[WC] (11-20)-oriented AlSiCN surface [P3m1, no. 156], 10.8 Å thick layer: calculated energy band gap = 1.97 eV
[HISS] (110)-oriented Hf2Ru surface [P4/mmm, no. 123], 6.8 Å thick layer: calculated energy band gap = 0.00 eV
[hybrid DFT (HSE06)] (111)-oriented La6CSb2 surface [Fm-3m, no. 225], 17.3 Å thick layer: calculated energy band gap = 0.00 eV
[hybrid DFT (HSE06)] In4GaB3Sb8 [P3m1, no. 156]: calculated energy band gap = 0.00 eV
[HISS] CaScTiPt2 [I-4m2, no. 119]: calculated energy band gap = 0.00 eV
[HISS+SOC] YAgSnTe3 [P2_1/m, no. 11]: calculated energy band gap = 1.27 eV
[PBEsol+D3(BJ)] LiBaP [P6_3/mmc, no. 194]: calculated energy band gap = 0.93 eV
[PBEsol+DMFT] Fe2CoPt2Ni [P4mm], (110) surface, 3.7 Å film: calculated energy band gap = 0.00 eV